O₈Si₂SnTi in Pm
functional: PBE
electron effective mass: 1.02 m_e

MoN₂Ti in C2/m, point defect V_{N}[0] (next to 4 Mo and 2 Ti), supercell size: 32 atoms, reference: pure elements
functional: r2SCAN
remark: doubtful: it includes the strain energy of another functional's geometry
formation energy E_f: 2.81 eV